DFT results

GGA-PBE predicts that a (110)-oriented surface of WReB (Fmmm, orthorhombic) (4.0 Å thin film) has a surface energy of 3.12 J/m2.
MS2 gives the (11-20) surface of CuPt-ordered GaAlAs2 (R3m) (12.1 Å film) (remark: doubtful: it includes the strain energy of another functional's geometry) a surface energy of 0.81 J/m2.
PET-OMat-S (machine-learned potential) gives a (11-20)-oriented surface of TaNbN2 (P-6m2, hexagonal) (5.9 Å thin film) a surface energy of 2.63 J/m2.
optB88-vdW predicts that a (010)-oriented surface of RbRu2Ge2 (Fddd, orthorhombic) (10.6 Å thin film) (remark: doubtful: it includes the strain energy of another functional's geometry) has a surface energy of 1.31 J/m2.
LDA gives a (11-20)-oriented surface of NiPd (R-3m, rhombohedral) (5.3 Å thin film) a surface energy of 2.34 J/m2.
LDA gives a (100)-oriented surface of ZrGeTe (P4/nmm, tetragonal) (3.9 Å thin film) (remark: doubtful: it includes the strain energy of another functional's geometry) a surface energy of 1.01 J/m2.
GGA-PBEsol predicts that a (100)-oriented surface of ZrCuSiAs (P4/nmm, tetragonal) (3.6 Å thin film) has a surface energy of 1.66 J/m2.
WC gives a (100)-oriented surface of InBi (indium bismuthide) (P4/nmm, tetragonal) (12.2 Å thin film) (remark: doubtful: it includes the strain energy of another functional's geometry) a surface energy of 0.49 J/m2.
GGA-PBEsol gives the (0001) surface of β-Si3N4 (P63/m) (4.4 Å film) a surface energy of 3.06 J/m2. In the lab, Si3N4 (phase not stated) shows a mean surface energy of 1.8 J/m² (powder, clean, not oxidised).
PET-OMat-S (machine-learned potential) predicts that the (100) surface of beta-Sn (I41/amd) (17.5 Å film) has a surface energy of 0.37 J/m2. Experimentally, Sn (I41/amd) has a mean surface energy of 0.685 J/m² (at the melting point).
PBEsol+D3(BJ) gives a (11-20)-oriented surface of B2AsSb (P3m1, trigonal) (7.1 Å thin film) (remark: doubtful: it includes the strain energy of another functional's geometry) a surface energy of 1.51 J/m2.
PBE+D3(BJ) gives a (11-20)-oriented surface of Cd2AsBr (P3m1, trigonal) (4.4 Å thin film) (remark: doubtful: it includes the strain energy of another functional's geometry) a surface energy of 0.29 J/m2.